Q: What does r²SCAN ΔSCF give for an O atom (bonded to 2 Hf at 2.02 to 2.04 Å and 1 La at 2.45 Å; bonded to the added La; 4.9 Å into the monoclinic HfO2(001) from the electrode's outer plane) at La on Hf's site (2.8 Å into the monoclinic HfO2(001) from the electrode's outer plane) in a stack of monoclinic HfO2(001) between Ti3AlC(001) electrodes (remark: atoms' shifts narrowly missed their lab check; one small model of the interface; the stack's own moments are left out; the shift's zero is unsure by a few tenths of an eV)?
A: The O 1s core-level shift relative to the mean binding energy 3 to 5.5 Å from the metal in defect-free monoclinic HfO$_2$(001) is -0.62 eV.

Task: estimate the HSE06 (partly with r²SCAN force constants) + T-matrix and Boltzmann transport result for In on Al's site in zinc-blende AlP [F-43m] (neutral) (remark: the same calculation in r2SCAN missed its lab check).
Answer: defect concentration for a 10% reduction in lattice thermal conductivity at 300 K 2.5e+18 cm^-3 and defect concentration for a 50% reduction in lattice thermal conductivity at 300 K 7.3e+19 cm^-3

Q: What does RPBE//rev-vdW-DF2 give for the reaction Ru(C6H6)(chd)* → Ru(chd)* + C6H6* on Ru(0001) (chd: 1,3-cyclohexadiene) (remark: the path may rise further; only an estimate, as no saddle converged)?
A: The E$_{TS}$ relative to the gas-phase reactant is 1.47 eV.

Q: What does r2SCAN meta-GGA give for nitrogen substituting for oxygen in amorphous indium gallium zinc oxide (In:Ga:Zn = 4:2:3) (O site, originally CN = 3 with r(O–In) = 2.07, 2.10, 2.17 Å, E$_C$ − E$_F$ = 0, w.r.t. ½N$_2$ and ½O$_2$) (remark: a learned potential made the glass; not checked against measurements, and a related check on crystals missed; one site in one model)?
A: The energy required to form the defect in charge state +1 is 5.26 eV and the energy required to form the defect in charge state -1 is 4.59 eV.

Q: What does PBEsol + dilute-defect thermodynamics give for a Rh vacancy in cubic rhodium aluminide [No. 221] (remark: the same calculation in r2SCAN missed its lab check on diffusion in compounds)?
A: The apparent defect formation energy at 300 °C, stoichiometric composition is 0.93 eV, the effective formation energy at 300 °C with 0.2 at.% excess Al is 0.00 eV and the effective formation energy at 300 °C with 0.2 at.% excess Rh is 1.89 eV.

Q: What does r2SCAN meta-GGA give for an O atom (bonded to 1 In, 1 Ga and 1 Zn; 3.47 Å from the defect) at an O vacancy holding two H (charge +2; as one H on metal and a hydroxyl; the missing O was bonded to 3 In; nearest metals In at 1.8 Å, In at 2.3 Å, In at 2.3 Å, In at 3.2 Å and In at 3.6 Å) in amorphous InGaZnO_x (In/Ga/Zn molar ratio 10/1/1) (remark: such values missed their lab check; a learned potential made the glass)?
A: The ¹⁷O quadrupole coupling C_Q (eQV_zz/h) is 5.15 MHz and the asymmetry parameter of the nuclear quadrupole interaction is 0.30.

Task: estimate the r²SCAN molecular dynamics result for one impact of a neutral 25 eV H atom on surface-fluorinated monoclinic HfO$_2$(-111) (F areal density 18.3 nm⁻²) (perpendicular impact on a slab at 0 K, lateral offsets of 1.14 Å from F lying 1.0 Å above the uppermost host atom and 1.30 Å from Hf lying 0.5 Å below it, depth positive below that atom) (remark: the slab is thin for this impact; one trajectory, not a mean).
Answer: depth coordinate of the projectile at time 0.1 fs -3.54 Å, depth coordinate of the projectile at time 1 fs -2.91 Å, depth coordinate of the projectile at time 2 fs -2.28 Å, depth coordinate of the projectile at time 2.9 fs -1.65 Å, depth coordinate of the projectile at time 3.8 fs -1.02 Å and depth coordinate of the projectile at time 4.8 fs -0.39 Å

Q: What does r²SCAN+rVV10 give for w-GaN with a 180° domain wall on (31-40) (IDB*-type boundary kinked every 3½ cells, advancing by displacement of its kinks, biaxially strained by -4% in the plane normal to the polar axis)?
A: The average gallium bond length within a domain is 1.906 Å, the d$_{mean}$(Ga) at the domain wall is 1.896 Å and the average Ga bond length at the saddle point of domain-wall motion is 1.894 Å.

Q: What does ωB97X-D3(BJ) give for gaseous Ir(CO)(PH3)⁺ (singlet, cation of: carbonyl(phosphine)iridium)?
A: The interatomic distance d(Ir-C) is 1.804 Å, the interatomic distance d(Ir-P) is 2.185 Å and the carbon–iridium–phosphorus angle is 88 deg.

Task: estimate the r2SCAN meta-GGA result for Lu-substituted polar orthorhombic HfO$_2$ with Lu on 18.8% of cation sites and 4.69% of the O sites vacant to compensate it (all stresses relaxed to zero, one SQS model Hf$_{26}$Lu$_6$O$_{61}$, homogeneous (not domain-wall) switching with polar and spacer layers swapped) (remark: the same calculation in r2SCAN+rVV10 missed its lab check; the polar phase is strongly distorted; a more distorted form of the stress-free polar phase is lower; real films switch at far lower fields).
Answer: E$_c$ (intrinsic, max. path slope, forward) 8.5 MV/cm and intrinsic coercive field from max. dE/dP along the path, backward switching 2.2 MV/cm

Task: estimate the HSE06 hybrid DFT result for Au at an interstitial site in α-alumina (total magnetic moment 1 μB for q = +2 and 0 μB for q = +1) (remark: the same atoms are lower as another defect; it has rearranged away from the named sites; such barriers missed their lab check, and real ones can be far lower).
Answer: Marcus barrier for electron capture in charge state +2 2.30 eV and Marcus-theory energy barrier to hole capture, initial charge +1 0.31 eV

Task: estimate the r2SCAN meta-GGA result for an O vacancy (charge +1; the missing O was bonded to 2 In and 1 Zn; nearest metals In at 2.0 Å, In at 2.0 Å, Zn at 2.2 Å, Zn at 3.1 Å and Ga at 3.1 Å) in low-density amorphous InGaZnO$_4$ (5.24 g/cm³) (remark: not checked against measurements; a learned potential made the glass; this form is never the stable one in HSE06).
Answer: standard deviation of the full EPR spectrum due to In, Ga and H hyperfine splittings 342.8 mT, rms width of the whole ESR spectrum from In, Ga and H hyperfine coupling with the dominant nucleus omitted 102.1 mT and unpaired-spin participation ratio relative to the cell size (about 170 atoms) 0.055